Simulation summary

Formula	Space group	System	Functional	Result
cubic Fe₅Hf	F4̄3m	+1.2% [110] uniaxial strain	DFT (PBEsol)	lowest Γ-point phonon frequency excluding acoustic modes (imaginary reported as negative) 161.9 cm⁻¹
CaWO4	I41/a	-	hybrid DFT (HSE06)	lowest Γ-point phonon frequency excluding acoustic modes (imaginary reported as negative) 84.83 cm⁻¹
orthorhombic ZrSc₂N₃	Immm	-1.5% [010] uniaxial strain	DFT (PBEsol)	lowest Γ-point phonon frequency excluding acoustic modes (imaginary reported as negative) 219.3 cm⁻¹
rhombohedral Bi₂SnZn	R3m	-	DFT-LDA	lowest Γ-point phonon frequency excluding acoustic modes (imaginary reported as negative) 25.71 cm⁻¹
tetragonal CuCd₅	P4/mmm	lattice parameters set to Au₅Cu values	PET-MAD-S 1.6 (machine-learned potential)	lowest Γ-point phonon frequency excluding acoustic modes (imaginary reported as negative) 48.61 cm⁻¹
ZrCdGa2	P4/mmm	at 1.5 GPa	DFT (PBEsol)	lowest Γ-point phonon frequency excluding acoustic modes (imaginary reported as negative) 115.4 cm⁻¹
hexagonal Al₃CoMg₂	P6₃/mmc	-	EAM (force field)	lowest Γ-point phonon frequency excluding acoustic modes (imaginary reported as negative) 80.90 cm⁻¹
orthorhombic InMg₃Ni₂Rh₂	Fmmm	ε_biax = -1.5% in the (100) plane	PET-MAD-S 1.6 (machine-learned potential)	lowest Γ-point phonon frequency excluding acoustic modes (imaginary reported as negative) 59.08 cm⁻¹
Zr2AuAg	Cmmm	on the lattice of Zr2AuZn	DFT (r2SCAN)	lowest Γ-point phonon frequency excluding acoustic modes (imaginary reported as negative) 83.11 cm⁻¹
triclinic AuIn₂LuO₆	P1̄	-	hybrid DFT (HSE06)	lowest Γ-point phonon frequency excluding acoustic modes (imaginary reported as negative) 46.71 cm⁻¹
cubic NbGaSr₂O₆	Fm3̄m	-	r2SCAN+D3(BJ)-ATM	lowest Γ-point phonon frequency excluding acoustic modes (imaginary reported as negative) -97.15 cm⁻¹; ⟨ε_∞⟩ 4.374; zero-frequency electronic refractive index (directional average) 2.091; optical anisotropy Δn (n_e − n_o) 0.000
tetragonal Mn₂Sr₂OS₂F₂	I4/mmm	-	hybrid DFT (HSE06)	lowest Γ-point phonon frequency excluding acoustic modes (imaginary reported as negative) 59.15 cm⁻¹
TiVCo2Bi2	P-4m2	on the lattice of TiVCo2Sb2	DFT (PBEsol)	lowest Γ-point phonon frequency excluding acoustic modes (imaginary reported as negative) 57.79 cm⁻¹
K2RbOBr	P4/mmm	-	MACE-MPA-0 (machine-learned potential)	lowest Γ-point phonon frequency excluding acoustic modes (imaginary reported as negative) 45.76 cm⁻¹
tetragonal AgAuHf	I4mm	-	DFT (PBEsol)	lowest Γ-point phonon frequency excluding acoustic modes (imaginary reported as negative) 104.2 cm⁻¹
orthorhombic InHg₂KSe₄	I222	-	DFT (PBEsol)	lowest Γ-point phonon frequency excluding acoustic modes (imaginary reported as negative) 34.31 cm⁻¹; ⟨ε_∞⟩ 7.013; zero-frequency electronic refractive index (directional average) 2.648